Computed values

CuIrIn4 (space group P4/mmm) / r2SCAN+D3(BJ)-ATM+SOC (remark: doubtful) / energy of mixing from IrIn2 and CuIn2 in the Fm-3m structure -6.834 meV/atom